Formula, Case, Theory, Shorter of the two new C-Si bond distances in the product [Å], Length of the longer of the two newly formed C–Si bonds in the product [Å]
otherwise H-covered 3C-SiC(001)-2×1, "reaction C2H4(g) → C2H4* (addition to dangling bonds; one C atom bonds to each site) at the two atoms of one dimer (bare Si and bare Si), 1.52 nm² cell", r2SCAN+rVV10, 1.93, 1.93